DFT results

At the r2SCAN+rVV10 level, Ag_5 cluster supported on a WS2 monolayer (most stable three-dimensional or standing geometry) (remark: the program warned about an electronic state) shows a smallest Ag-Ag separation within the cluster of 2.68 Å, a d_min to surface S of 2.61 Å, a cluster charge by Bader (QTAIM) partitioning of 0.50 e, a net spin magnetization of the cluster by Hirshfeld partitioning of 0.5 μB and an E_adh, frozen free-cluster reference (positive = bound) of 2.31 eV. According to r2SCAN+rVV10 + harmonic transition-state theory on rescaled r2SCAN geometries and vibrations, H diffusing interstitially in WC (No. 187) (fastest diffusion direction [001], 1 bar H2, dilute limit assumed, tunneling and compound formation neglected) (remark: not checked against measurements) has a log₁₀ of the permeability Φ (atoms m⁻¹ s⁻¹) at 100 °C of 2.5, a log₁₀ of the permeability Φ (atoms m⁻¹ s⁻¹) at 400 °C of 10.3 and a log₁₀ of the permeability Φ (atoms m⁻¹ s⁻¹) at 800 °C of 13.9. At the rev-vdW-DF2 level, SiCl(CH3)3 adsorbed on Ru(0001) shows an adsorption-induced change in zero-point energy of -0.01 eV, a total net Bader charge summed over the adsorbate atoms of 0.02 e, a ΔWF on adsorption, 1.02 nm² per adsorbate of -1.27 eV and a highest harmonic wavenumber of the adsorbate of 3032 cm⁻¹. According to PBEsol ΔSCF on r2SCAN+rVV10 geometries, a C atom (in a molecule with no bond to the surface; bonded to 3 H and C) of intact adsorbed HexSH on amorphous SiO2 with 4.1 OH per nm² (coverage 0.69 per nm²) (remark: its lab check passed, but had no case like this; one small patch, and a learned potential made the glass; the surface is metastable, as it has a lower form) has a binding energy E_b of the carbon 1s level with respect to the vacuum level of the surface without adsorbates (calibrated to one measured line) of 289.55 eV.